- Si–P–Mg–O glass (23.8 at.% Si, 5.4 at.% P, 4.8 at.% Mg and 66 at.% O): r²SCAN+rVV10 (remark: a learned potential made the glass) mass density (ρ) 2.39 g/cm3